Q: What does hybrid DFT (HSE06) give for the (010) surface plane of Mo5V6Ti (Cmmm) (thickness t = 6.5 Å)?
A: The electron work function is 4.9 eV.

Q: What does DFT (PBEsol) give for the (100) surface plane of Ca2CuO2Cl2 (CCOC) (I4/mmm) (thickness t = 7.6 Å)?
A: The electron work function is 5.1 eV.

Task: estimate the DFT (PBEsol) result for the (110) surface plane of W2NbTa (Fm-3m) (thickness t = 9.1 Å).
Answer: electron work function 4.8 eV

Q: What does DFT (r2SCAN) give for a (110)-oriented film of AlMoTi2 (thickness ≈ 14 Å)?
A: The electron work function is 4.6 eV.

Task: estimate the BEEF-vdW result for the (110) surface plane of BiAu2Mg (P4/mmm) (thickness t = 4.8 Å).
Answer: electron work function 4.0 eV

Task: estimate the r2SCAN+rVV10 result for the (010) surface plane of IrZr2P (P2_1/m) (thickness t = 3.8 Å).
Answer: electron work function 3.7 eV

Task: estimate the DFT (PBEsol) result for a (101)-oriented film of Al5Cu2 (around 8 angstroms thick, outermost copper swapped out for cobalt).
Answer: electron work function 4.3 eV

Q: What does DFT (PBEsol) give for a (100)-oriented film of AlIn8 (around 10 angstroms thick, outermost indium swapped out for cadmium) (remark: doubtful)?
A: The electron work function is 3.9 eV.

Task: estimate the DFT (r2SCAN) result for the (001) surface of Ti2ZnO (Cmcm) (6.2 Å film).
Answer: electron work function 3.6 eV

Q: What does rVV10+U give for a sheet of PuI3 (Cmcm) (2 layers) (remark: doubtful)?
A: The electron work function is 6.0 eV.

Q: What does hybrid DFT (HSE06) give for the (010) surface plane of PdIrSi2 (Pmc2_1) (thickness t = 6.1 Å) (remark: doubtful)?
A: The electron work function is 4.3 eV.

Q: What does vdW-DF3-opt1 give for the (001) surface plane of Rh6VTi5 (Immm) (thickness t = 12.1 Å)?
A: The electron work function is 4.5 eV.

Q: What does AM05 give for a (001)-oriented film of CuAg8 (≈11-Å-thick layer, film plane {311} in the underlying cubic frame)?
A: The electron work function is 4.1 eV.

Q: What does HSEsol give for the (110) surface plane of η-trimanganese dinitride (I4/mmm) (thickness t = 5.9 Å) (remark: not the ground state)?
A: The electron work function is 3.6 eV.

Task: estimate the TM result for a (100)-oriented film of AuPd (~9 Å slab cut parallel to {0001} of the hexagonal parent structure, with Hg occupying the outermost Au sites) (remark: doubtful: the cells may differ in a second way, such as a distortion that only some of them made, so their differences needn't come from the stated change).
Answer: electron work function 4.7 eV

Q: What does DFT (PBEsol) give for a (10-10)-oriented film of SnInPd4Ca2 (around 8 angstroms thick, outermost calcium swapped out for magnesium)?
A: The electron work function is 4.0 eV.

Task: estimate the HSE12 result for the (110) surface plane of Ir5VNb4 (P4/mmm) (thickness t = 4.0 Å).
Answer: electron work function 4.4 eV

Task: estimate the r2SCAN+SOC result for the (0001) surface plane of Sn2Pd4Mg (R-3m) (thickness t = 21.7 Å).
Answer: electron work function 4.3 eV

Q: What does HSEsol give for the (110) surface plane of ZnCaP (C2/m) (thickness t = 11.2 Å) (remark: doubtful)?
A: The electron work function is 3.8 eV.

Q: What does DFT (r2SCAN) give for the (110) surface plane of Al3Co2Ti (P4/mmm) (thickness t = 7.9 Å)?
A: The electron work function is 4.6 eV.

Task: estimate the DFT (r2SCAN) result for a (100)-oriented film of PdLa2Ca (≈11-Å-thick layer with the outermost Ca substituted by Mg, indices in the ordered crystal's lattice basis).
Answer: electron work function 2.9 eV

Q: What does hybrid DFT (HSE06) give for the (100) surface plane of NbZr5C5 (C2/m) (thickness t = 14.7 Å)?
A: The electron work function is 3.3 eV.

Q: What does HISS give for a (11-20)-oriented film of BiSnNi (~8 Å thick, indexed on the ordered crystal's axes) (remark: doubtful)?
A: The electron work function is 4.6 eV.

Q: What does DFT-LDA give for the (110) surface plane of Ga4ZnMg5 (P4/mmm) (thickness t = 4.7 Å)?
A: The electron work function is 3.8 eV.

Task: estimate the DFT-LDA result for the (10-10) surface plane of RhMn5 (P-62m) (thickness t = 3.8 Å) (remark: doubtful: the cells may differ in a second way, such as a distortion that only some of them made, so their differences needn't come from the stated change).
Answer: electron work function 4.0 eV

Q: What does DFT (PBEsol) give for the (10-10) surface plane of NiRu5 (R32) (thickness t = 6.6 Å)?
A: The electron work function is 4.6 eV.

Q: What does DFT (PBEsol) give for the (100) surface plane of YLaBC2 (I4mm) (thickness t = 7.5 Å) (remark: doubtful: the cells may differ in a second way, such as a distortion that only some of them made, so their differences needn't come from the stated change)?
A: The electron work function is 3.5 eV.

Q: What does DFT-LDA give for the (100) surface plane of SnBe2GeP4 (I-4) (thickness t = 7.9 Å)?
A: The electron work function is 5.1 eV.

Q: What does hybrid DFT (HSE06) give for a (10-10)-oriented film of PdCrP (around 11 angstroms thick, outermost chromium swapped out for manganese)?
A: The electron work function is 4.0 eV.

Q: What does SCAN+rVV10 give for the (100) surface plane of IrBa2O4 (I4/mmm) (thickness t = 8.0 Å)?
A: The electron work function is 3.2 eV.

Q: What does rev-vdW-DF2 give for the (100) surface plane of Rh2YB2C (I4/mmm) (thickness t = 7.5 Å)?
A: The electron work function is 4.6 eV.

Task: estimate the DFT (PBEsol) result for a (11-20) film of InGa4Bi (about 7 Å thick, with Sn for the outermost Ga).
Answer: electron work function 3.8 eV